Simulation summary

Q: What does r2SCAN+rVV10 give for Na adatom on free-standing 1H-MoS₂ monolayer with a MoS_6 vacancy, one Mo removed with all six nearest S (at the transition state for passing through)?
A: The perpendicular distance from the mid-plane of the sheet is 0.00 Å, the atoms-in-molecules (AIM) charge on Na is 0.76 e, the Hirshfeld magnetic moment of Na is 0.12 μ_B, the N↑ − N↓ is 5 μ_B, the closest Na–Mo distance is 3.14 Å and the sheet distortion energy (E_dist) is 0.05 eV.

Task: estimate the r2SCAN+rVV10 result for Ca adatom on free-standing single-layer hexagonal BN with a four-atom vacancy (one N plus its three nearest neighbours) and 6 O-substituted rim atoms (where it lands) (remark: this method missed its lab check).
Answer: perpendicular distance from the mid-plane of the sheet 0.00 Å

Q: What does r2SCAN+rVV10 give for one In atom on free-standing single-layer h-BN with a one-ring hole of six atoms, mono-H-terminated at its 6 rim atoms (at the transition state for passing through)?
A: The perpendicular distance from the mid-plane of the sheet is 0.10 Å, the atoms-in-molecules (AIM) charge on In is 0.30 e, the Hirshfeld magnetic moment of In is 0.51 μ_B, the N↑ − N↓ is 1 μ_B, the closest In–H distance is 2.13 Å and the closest In–B distance is 2.62 Å.

Q: What does r2SCAN+rVV10 give for a single Al adatom on substrate-free graphene with a Stone-Wales defect (at the transition state for passing through)?
A: The perpendicular distance from the mid-plane of the sheet is 1.17 Å, the atoms-in-molecules (AIM) charge on Al is 1.95 e, the Hirshfeld magnetic moment of Al is 0.01 μ_B, the N↑ − N↓ is 1 μ_B, the closest Al–C distance is 1.95 Å and the sheet distortion energy (E_dist) is 8.06 eV.

Task: estimate the r2SCAN+rVV10 result for Au adatom on a free-standing 1T-SnS₂ monolayer with a nearest-neighbour S divacancy across the layer, one vacancy in the top and one in the bottom face (at the transition state for passing through).
Answer: perpendicular distance from the mid-plane of the sheet 0.02 Å, atoms-in-molecules (AIM) charge on Au -0.46 e, Hirshfeld magnetic moment of Au 0.08 μ_B, N↑ − N↓ 1 μ_B, closest Au–Sn distance 2.50 Å and sheet distortion energy (E_dist) 2.09 eV

Task: estimate the r2SCAN+rVV10 result for one W atom on suspended single-layer 1H-MoSe₂ with two vertically aligned Se vacancies, one per face (at the transition state for passing through).
Answer: perpendicular distance from the mid-plane of the sheet 0.00 Å, atoms-in-molecules (AIM) charge on W 0.17 e, Hirshfeld magnetic moment of W 0.00 μ_B, N↑ − N↓ 0 μ_B, closest W–Mo distance 2.25 Å and sheet distortion energy (E_dist) 3.34 eV

Q: What does r2SCAN+rVV10 give for Sb single atom on pristine 1T-phase PtSe₂ monolayer, free-standing (at the transition state for passing through)?
A: The perpendicular distance from the mid-plane of the sheet is 1.03 Å, the atoms-in-molecules (AIM) charge on Sb is 1.04 e, the Hirshfeld magnetic moment of Sb is 0.03 μ_B, the N↑ − N↓ is 1 μ_B, the closest Sb–Pt distance is 2.51 Å and the closest Sb–Se distance is 2.66 Å.

Task: estimate the r2SCAN+rVV10 result for one In atom on suspended single-layer 1H-MoSe₂ with two vertically aligned Se vacancies, one per face (where it lands) (remark: this method missed its lab check).
Answer: perpendicular distance from the mid-plane of the sheet 2.92 Å

Task: estimate the r2SCAN+rVV10 result for Hf adatom on free-standing 1H-MoS₂ monolayer with a MoS_6 vacancy, one Mo removed with all six nearest S (where it lands) (remark: this method missed its lab check).
Answer: perpendicular distance from the mid-plane of the sheet 0.87 Å

Task: estimate the r2SCAN+rVV10 result for single Cu atom on suspended graphene with one C vacancy and N substituted at all 3 rim sites (at the transition state for passing through).
Answer: perpendicular distance from the mid-plane of the sheet 0.02 Å, atoms-in-molecules (AIM) charge on Cu 0.76 e, Hirshfeld magnetic moment of Cu 0.00 μ_B, N↑ − N↓ 0 μ_B, closest Cu–N distance 1.72 Å and sheet distortion energy (E_dist) 1.42 eV

Q: What does r2SCAN+rVV10 give for a single W atom on unsupported pristine trigonal-prismatic (1H) monolayer MoS₂ at 2% equibiaxial tensile strain (at the transition state for passing through)?
A: The perpendicular distance from the mid-plane of the sheet is 1.12 Å, the atoms-in-molecules (AIM) charge on W is 1.17 e, the Hirshfeld magnetic moment of W is 0.00 μ_B, the N↑ − N↓ is 0 μ_B, the closest W–S distance is 2.29 Å and the closest W–Mo distance is 2.38 Å.

Task: estimate the r2SCAN+rVV10 result for one Br atom on free-standing graphene with a six-atom hole (one ring) whose 6 rim atoms are replaced by N (where it lands).
Answer: perpendicular distance to the sheet mid-plane 2.18 Å, partial charge on Br (Bader) -0.15 e, magnetic moment in the PAW sphere of Br 0.54 μB, smallest separation between the guest bromine and any nitrogen atom of the host sheet 2.62 Å, maximum displacement of the membrane atoms 0.08 Å and total m_spin 1 μ_B

Q: What does r2SCAN+rVV10 give for one Cr atom on free-standing monolayer 1H-MoSe2 with two neighbouring empty Se columns (where it lands) (remark: this method missed its lab check)?
A: The perpendicular distance from the mid-plane of the sheet is 1.70 Å.

Task: estimate the r2SCAN+rVV10 result for Ga adatom on a free-standing 1T-PtS₂ monolayer with a nearest-neighbour S divacancy across the layer, one vacancy in the top and one in the bottom face (at the transition state for passing through).
Answer: perpendicular distance from the mid-plane of the sheet 0.79 Å, atoms-in-molecules (AIM) charge on Ga 0.86 e, Hirshfeld magnetic moment of Ga 0.01 μ_B, N↑ − N↓ 1 μ_B, closest Ga–Pt distance 2.34 Å and closest Ga–S distance 2.38 Å

Task: estimate the r2SCAN+rVV10 result for one Na adatom on free-standing graphene with an alternating N,O rim-substituted divacancy (4 substituted sites) (at the transition state for passing through).
Answer: perpendicular distance from the mid-plane of the sheet 0.00 Å, atoms-in-molecules (AIM) charge on Na 0.86 e, Hirshfeld magnetic moment of Na 0.00 μ_B, N↑ − N↓ 0 μ_B, closest Na–N distance 2.01 Å and closest Na–O distance 2.03 Å

Q: What does r2SCAN+rVV10 give for one Co atom on free-standing pristine monolayer h-BN, at 2% biaxial tension (where it lands) (remark: this method missed its lab check)?
A: The perpendicular distance from the mid-plane of the sheet is 1.80 Å.

Q: What does r2SCAN+rVV10 give for single Al atom on suspended 1H-MoS₂ monolayer with a 21.8° 5-7 tilt grain boundary having S-S bonds (at the transition state for passing through) (remark: the highest hop lies on one face, not in the crossing)?
A: The perpendicular distance from the mid-plane of the sheet is 3.48 Å, the atoms-in-molecules (AIM) charge on Al is 0.96 e, the closest Al–S distance is 2.50 Å and the sheet distortion energy (E_dist) is 0.14 eV.

Task: estimate the r2SCAN+rVV10 result for lone Sn atom on substrate-free pristine single-layer graphene (where it lands) (remark: this method missed its lab check).
Answer: perpendicular distance from the mid-plane of the sheet 2.81 Å

Q: What does rev-vdW-DF2 give for one Nb atom on suspended single-layer 1H-TaS₂ with two vertically aligned S vacancies, one per face (at the transition state for passing through)?
A: The perpendicular distance from the mid-plane of the sheet is 0.03 Å, the atoms-in-molecules (AIM) charge on Nb is 0.44 e, the Hirshfeld magnetic moment of Nb is 0.00 μ_B, the N↑ − N↓ is 0 μ_B, the closest Nb–Ta distance is 2.48 Å and the closest Nb–S distance is 2.55 Å.

Task: estimate the r2SCAN+rVV10 result for Mn adatom on a free-standing 1T-SnS₂ monolayer with a nearest-neighbour S divacancy across the layer, one vacancy in the top and one in the bottom face (at the transition state for passing through).
Answer: perpendicular distance from the mid-plane of the sheet 0.28 Å, atoms-in-molecules (AIM) charge on Mn 0.74 e, Hirshfeld magnetic moment of Mn 3.71 μ_B, N↑ − N↓ 3 μ_B, closest Mn–S distance 2.15 Å and closest Mn–Sn distance 2.58 Å

Q: What does r2SCAN+rVV10 give for single K atom on suspended 1H-MoS₂ monolayer with a 21.8° 5-7 tilt grain boundary having S-S bonds (where it lands) (remark: this method missed its lab check)?
A: The perpendicular distance from the mid-plane of the sheet is 3.86 Å.

Task: estimate the r2SCAN+rVV10 result for one Pd atom on suspended single-layer 1H-MoTe₂ with two vertically aligned Te vacancies, one per face (where it lands) (remark: this method missed its lab check).
Answer: perpendicular distance from the mid-plane of the sheet 2.12 Å

Task: estimate the r2SCAN+rVV10 result for lone Sn atom on a free-standing 1H-MoS₂ sheet, one layer thick, with Nb substituting for one Mo (where it lands) (remark: this method missed its lab check).
Answer: perpendicular distance from the mid-plane of the sheet 3.56 Å

Task: estimate the r2SCAN+rVV10 result for one Cu atom on free-standing pristine monolayer 1H-WS2 (at the transition state for passing through).
Answer: perpendicular distance from the mid-plane of the sheet 0.00 Å, atoms-in-molecules (AIM) charge on Cu 0.24 e, Hirshfeld magnetic moment of Cu 0.12 μ_B, N↑ − N↓ 1 μ_B, closest Cu–W distance 2.21 Å and closest Cu–S distance 2.38 Å

Q: What does r2SCAN+rVV10 give for lone ruthenium adatom on suspended monolayer 1H-WS₂ with a tungsten monovacancy (at the transition state for passing through)?
A: The perpendicular distance from the mid-plane of the sheet is 2.06 Å, the atoms-in-molecules (AIM) charge on Ru is 0.58 e, the Hirshfeld magnetic moment of Ru is 1.03 μ_B, the N↑ − N↓ is 2 μ_B, the closest Ru–S distance is 2.18 Å and the sheet distortion energy (E_dist) is 0.55 eV.

Task: estimate the r2SCAN+rVV10 result for single Re atom on suspended graphene with a one-ring pore (six C atoms removed) and O substituted at its 6 rim sites (at the transition state for passing through).
Answer: perpendicular distance from the mid-plane of the sheet 0.00 Å, atoms-in-molecules (AIM) charge on Re 0.46 e, closest Re–O distance 2.83 Å and sheet distortion energy (E_dist) 0.03 eV

Q: What does r2SCAN+rVV10 give for Au adatom on a free-standing 1T-TiS₂ monolayer with a nearest-neighbour S divacancy across the layer, one vacancy in the top and one in the bottom face (where it lands) (remark: this method missed its lab check)?
A: The perpendicular distance from the mid-plane of the sheet is 1.52 Å.

Q: What does r2SCAN+rVV10 give for one Na atom on free-standing pristine monolayer 1T-TiS2 (at the transition state for passing through)?
A: The perpendicular distance from the mid-plane of the sheet is 0.00 Å, the atoms-in-molecules (AIM) charge on Na is 0.79 e, the Hirshfeld magnetic moment of Na is 0.00 μ_B, the N↑ − N↓ is 1 μ_B, the closest Na–Ti distance is 2.50 Å and the closest Na–S distance is 2.56 Å.

Task: estimate the r2SCAN+rVV10 result for isolated titanium atom on a free-standing hexagonal BN monolayer with a quadruple vacancy, formed by removing one B atom and the three atoms bonded to it (where it lands) (remark: this method missed its lab check).
Answer: perpendicular distance from the mid-plane of the sheet 0.44 Å

Task: estimate the r2SCAN+rVV10 result for one Cr atom on free-standing graphene with a single C vacancy, at 2% biaxial tension (at the transition state for passing through).
Answer: perpendicular distance from the mid-plane of the sheet 0.00 Å, atoms-in-molecules (AIM) charge on Cr 1.15 e, Hirshfeld magnetic moment of Cr 2.39 μ_B, N↑ − N↓ 2 μ_B, closest Cr–C distance 1.75 Å and sheet distortion energy (E_dist) 1.03 eV

Q: What does r2SCAN+rVV10 give for single In adatom on suspended graphene with a 555-777 divacancy (3 pentagons, 3 heptagons) (at the transition state for passing through)?
A: The perpendicular distance from the mid-plane of the sheet is 0.39 Å, the atoms-in-molecules (AIM) charge on In is 1.28 e, the closest In–C distance is 1.97 Å and the sheet distortion energy (E_dist) is 9.18 eV.

Task: estimate the r2SCAN+rVV10 result for a single Ni adatom on substrate-free graphene with a Stone-Wales defect (where it lands) (remark: this method missed its lab check).
Answer: perpendicular distance from the mid-plane of the sheet 1.73 Å